When an interstitial B atom in diamond cubic Si (Fd-3m) (charge 0, spin 1/2, about Cs symmetry, nucleus: Si with 1 B at 2.02 Å and 3 Si at 2.35 to 2.38 Å, 2.02 Å from the atom with the most spin) is calculated with HSE06 (remark: this charge is never the stable one; the isotropic part lacks core polarization), the A$_{iso}$(²⁹Si) is -20.7 MHz and the anisotropic ²⁹Si hyperfine constant b (A∥ = a + 2b) is -0.88 MHz.

When As replacing Si in β-Si$_3$N$_4$ (charge -2, spin 1/2, about C1 symmetry, nucleus: Si with 4 N at 1.70 to 1.75 Å, 2.7 Å from the atom with the most spin) is calculated with HSE06 (remark: this charge is never the stable one; the isotropic part lacks core polarization), the A$_{iso}$(²⁹Si) is -13.7 MHz and the anisotropic ²⁹Si hyperfine constant b (A∥ = a + 2b) is -1.38 MHz.

When a vacancy of Ge in zinc-blende SiGe (F-43m) (an ordered alloy, charge -1, spin 1/2, about Cs symmetry, nucleus: Si with 4 Ge at 2.40 to 2.43 Å, 4.14 Å from the atom with the most spin) is calculated with DD-PBE0 on HSE06 geometries (remark: a lower, rearranged state exists; the state is in doubt; the ground state is unsure; the isotropic part lacks core polarization), the A$_{iso}$(²⁹Si) is -23.3 MHz and the anisotropic ²⁹Si hyperfine constant b (A∥ = a + 2b) is -4.59 MHz.

When a carbon divacancy ($\mathrm{V_{C}}$–$\mathrm{V_{C}}$) in 4H-SiC (4H polytype, charge +1, spin 1/2, on the hexagonal site of C and the quasi-cubic site of C, about Cs symmetry, nucleus: Si with 4 C at 1.88 to 1.92 Å, 3.09 Å from the atom with the most spin, mean of 2 alike) is calculated with HSE06 (remark: the isotropic part lacks core polarization), the A$_{iso}$(²⁹Si) is -7.68 MHz and the anisotropic ²⁹Si hyperfine constant b (A∥ = a + 2b) is -0.99 MHz.